DFT results

Task: estimate the MACE-MPA-0 (machine-learned potential) result for the neutral Se self-interstitial (Se_i) in Ni3GeSe4 in #121 (32-site supercell, all Δμ = 0 relative to the elemental phases) (remark: doubtful: the cells may differ in a second way, such as a distortion that only some of them made, so their differences needn't come from the stated change).
Answer: formation energy 1.04 eV

Q: What does DFT (PBEsol) give for a neutral Zn-on-Te antisite (Zn_Te) in Zn4Se3Te in #38 (32-atom supercell) (remark: doubtful: the moment doesn't fit the electron count, so bands are partly filled on this k-mesh)?
A: The net spin magnetisation per cell is 1.778 μ_B and the maximum atom-resolved spin moment is 0.201 μ_B.

Q: What does MS-B86bl give for Sc4ZrCu5 in P4/mmm?
A: The mean density of states in a window of roughly ±0.4 eV centred on EF is 0.824 states/eV per atom.

Q: What does DFT (PBEsol) give for Ni3Sb in #221?
A: The mean density of states in a window of roughly ±0.4 eV centred on EF is 0.768 states/eV per atom.